vacuum-separated ZrO2 (100) slab containing 6 cation planes and constructed from the antipolar orthorhombic structure (space group Pbca), indexed on a 10.1 × 5.3 × 5.1 Å cell, at -3% biaxial strain, bare; one-shot HSE06 on r2SCAN+rVV10 orbitals and geometries (remark: not checked against measurements; the k-mesh can miss a band edge); mean electron affinity χ of the two faces, referenced to the bulk conduction band minimum 3.13 eV
unsupported (100) nanosheet comprising 4 cationic layers of m-HfO2 (P21/c), bare; HSE06 on r2SCAN+rVV10 geometries (remark: not checked against measurements; the k-mesh can miss a band edge); mean electron affinity χ of the two faces, referenced to the bulk conduction band minimum 3.03 eV